r2SCAN+rVV10 gives the reaction O-BCl2* + N2H4 → O-BCl(NHNH2)* + HCl (co-reactant's ligand exchange; following O-H* + BCl3 → O-BCl2* + HCl; the grafted B is bonded to one O of the surface) on α-cristobalite SiO2(101) surface with 4.9 single silanol groups/nm² (A_cell = 1.63 nm²) (remark: this method missed its lab check on barriers; the saddle covers only part of the step) an activation barrier (from the adsorbed state) of 0.89 eV, a transition-state energy (relative to the separated reactants) of -0.88 eV and an overall barrier (largest rise from any state to a later one, desorption included) of 1.43 eV. DFT-r2SCAN predicts that an In atom (bonded to 5 O; 3.66 Å from the defect) at an O vacancy with one H 2.9 Å away (charge -1; as H on metal; the missing O was bonded to 1 Ga and 3 Zn; the metals nearest to the vacant site are Zn at 1.7 Å, Ga at 1.7 Å, Zn at 1.7 Å, Zn at 2.6 Å and Zn at 2.9 Å) in amorphous In-Ga-Zn-O (In:Ga:Zn = 1:3:6) (remark: such values missed their lab check, which had only other elements; a learned potential made the glass; metals trap two of the electrons, and in HSE06 such forms are almost never as stable as charge +1) has a quadrupole coupling C_Q of ¹¹⁵In of 226 MHz and a field-gradient asymmetry η of 0.84. DFT-HSE06 predicts that gallium-site hafnium (Hf_{Ga}) in 3C-gallium phosphide (charge -1, spin 1, about C3v symmetry, nucleus: Ga with 4 P at 2.35 to 2.36 Å, 7.73 Å from the atom with the most spin, mean of 6 alike) (remark: rough, as it's sensitive to the k-mesh; the isotropic part lacks core polarization) has an isotropic ⁶⁹Ga hyperfine coupling a of 10.3 MHz and an axial ⁶⁹Ga hyperfine coupling b (A∥ = a + 2b) of 0.36 MHz. ωB97M-V/SMD//B3LYP-D4 gives the second intermediate in the aqueous cleavage of the Si-N bond of Si(NH2)3-NH2 (a cluster model of silicon nitride) by HF2⁻ with NH4⁺ (3 further explicit waters, etchant at 1 mol/L, its parts already together, associative path; at this point: adduct) a Si-N Wiberg bond order (bond to the leaving group) of 0.79 and an intrinsic atomic orbital charge on the leaving N of -1.01 e. PBEsol ΔSCF on r2SCAN+rVV10 geometries predicts that a C atom (bonded to 3 H and Al; C-Al 1.96 Å) of intact adsorbed AlMe3 on clean (-111)-oriented monoclinic HfO2 surface (coverage = 0.76/nm2) (remark: its lab check passed, but had no case like this) has a core-level C 1s binding energy (from the vacuum level of the adsorbate-free surface, calibrated to one measured line) of 288.11 eV. LAK on r2SCAN geometries gives a Ga atom (bonded to 4 O at 1.81 to 1.99 Å) in amorphous In-Ga-Zn-O (In:Ga:Zn = 1:4:1) (no defects, quench #4) (remark: such values missed their lab check; a learned potential made the glass) a quadrupole coupling C_Q of ⁷¹Ga of 30.5 MHz. DFT-HSE06 predicts that oxygen-site carbon (C_{O}) in monoclinic zirconia (P2_1/c, No. 14) (O site type: 3 × Zr at mean 2.09 Å, spin polarization 1 μB at q = +5 and 0 μB at q = +4, metastable minimum used for q = +4) (remark: it has rearranged away from the named sites; one charge is never the lowest (negative U)) has a mass-weighted displacement ΔQ between the charge states (+5/+4) of 2.94 amu^½ Å and a largest displacement of an atom between the charge states (+5/+4) of 0.27 Å. transition-state theory on PBEsol predicts that one Pd adatom at the triangular-microfaceted B step of the Ru(0001) surface (remark: the same calculation in r2SCAN+rVV10 missed its lab check on barriers; the prefactor is assumed, and may be tenfold off) has a rate per path of descending the step by exchange (25 °C) of 2.5e-08 s⁻¹, a rate per path of descending the step by exchange (100 °C) of 0.00025 s⁻¹, a rate per path of descending the step by exchange (250 °C) of 9.1 s⁻¹ and a rate per path of descending the step by exchange (400 °C) of 3100 s⁻¹.